Computed values

Na2SrPbI6 [R3] by r2SCAN -> harmonic mean of the directional hole effective masses 1.802 m₀